Calculated properties

Bi3SnIn5Te (#1) was studied in PBEsol, where its elastic Debye temperature equals 150.3 K.
Within PBEsol, Sc2Se3 (#15) is found to have an elastic Debye temperature of 322.7 K.
CoSrS2O8 (#12) was studied in PBEsol, where its elastic Debye temperature equals 377.8 K.
Within PBEsol, Ga2In4N3As3 (#156) is found to have an elastic Debye temperature of 260.1 K.